First-principles data

[GGA-PBE] hexagonal La2O3 (space group P-3m1), -1.5% biaxial strain in the (11-20) plane: calculated smallest valence-to-conduction band gap at the same k-point = 3.965 eV; vs expt.: La2O3 (C-form, Ia-3): optical gap = 5.6 eV (film, onset of strong absorption, UV absorption edge)
[PBE+D3(BJ)] HfGe2TiO8 (space group Pmm2): calculated smallest valence-to-conduction band gap at the same k-point = 2.113 eV
[GGA-PBE] tin dioxide, sheet: calculated smallest valence-to-conduction band gap at the same k-point = 3.403 eV
[r²SCAN] Al3 As2 Sb1 (space group No. 44), -1% uniaxial strain along [010]: calculated smallest valence-to-conduction band gap at the same k-point = 1.407 eV
[PBE0@PBE] C1 Ge2 O2, sheet, -1.5% biaxial strain in its plane: calculated smallest valence-to-conduction band gap at the same k-point = 3.931 eV
[HSE] LaAlP2 (space group P3m1): calculated smallest valence-to-conduction band gap at the same k-point = 1.581 eV
[HSE06@PBE] calcium gallium phosphide CaGa2P2 (space group No. 194): calculated smallest valence-to-conduction band gap at the same k-point = 1.350 eV
[HSE06@PBE] magnesium cadmium chloride MgCdCl4, sheet, +0.75% biaxial strain in its plane: calculated smallest valence-to-conduction band gap at the same k-point = 5.744 eV